When TiSi2 (space group No. 70) (structure type C54, axis convention c > a > b, tensile axis [001], other σij = 0) is calculated with r2SCAN meta-GGA (remark: past the first instability in r2SCAN), the minimum eigenvalue of the acoustic tensor at 10% tensile strain is -59.3 GPa and the minimum eigenvalue of the acoustic tensor at 17.5% tensile strain is -16.1 GPa. When Rh (space group Fm-3m) (in compression along [100], other stresses relaxed) is calculated with r2SCAN meta-GGA (remark: past the first instability in r2SCAN), the smallest eigenvalue ρv² of the acoustic tensor under 12% compressive strain is -3.8 GPa. When Ir (space group No. 225) ([100] tensile deformation with full transverse and shear relaxation) is calculated with r2SCAN meta-GGA, the minimum eigenvalue of the acoustic tensor at 10% tensile strain is 131.4 GPa. We ran r2SCAN meta-GGA on MoSi2 (space group No. 139) (C11b-type structure, uniaxially strained normal to (110), without Poisson contraction) (remark: past the first instability in r2SCAN) and found that its minimum eigenvalue of the acoustic tensor at 12% tensile strain is 96.3 GPa and its minimum eigenvalue of the acoustic tensor at 18% tensile strain is 3.1 GPa. When BN (space group No. 216) ([100] tensile deformation with full transverse and shear relaxation) is calculated with r2SCAN meta-GGA (remark: past the first instability in r2SCAN), the minimum eigenvalue of the acoustic tensor at 27.5% tensile strain is -560.7 GPa, the minimum eigenvalue of the acoustic tensor at 30% tensile strain is -665.1 GPa and the minimum eigenvalue of the acoustic tensor at 35% tensile strain is -109.3 GPa. We ran r2SCAN meta-GGA on W (space group No. 229) (one-dimensional strain normal to (110), laterally clamped) and found that its minimum eigenvalue of the acoustic tensor at 15% tensile strain is 18.6 GPa and its minimum eigenvalue of the acoustic tensor at 21% tensile strain is 7.0 GPa. When Al (space group No. 225) (one-dimensional strain normal to (110), laterally clamped) is calculated with r2SCAN meta-GGA (remark: past the first instability in r2SCAN), the minimum eigenvalue of the acoustic tensor at 18% tensile strain is -0.4 GPa and the minimum eigenvalue of the acoustic tensor at 21% tensile strain is -0.8 GPa. We ran r2SCAN meta-GGA on SiO2 (space group No. 152) (alpha-quartz, compressed in the [0001] direction with the remaining stresses relaxed to zero) (remark: past the first instability in r2SCAN) and found that its smallest eigenvalue ρv² of the acoustic tensor under 14% compressive strain is -8.5 GPa and its smallest eigenvalue ρv² of the acoustic tensor under 16% compressive strain is -21.7 GPa.